low-cristobalite SiO₂(101) carrying 4.9 single (Q³) SiOH groups per 100 Å², reaction O-H* + BH3 → O-BH2* + H2 (first ligand exchange), 1.63 nm² cell / rev-vdW-DF2//r2SCAN+rVV10 (remark: r2SCAN+rVV10 missed its lab check on barriers) / activation energy Ea measured from the adsorbed state: 0.80 eV / ETS relative to the separated reactants: -0.07 eV / Ea,rev (from adsorbed products): 1.37 eV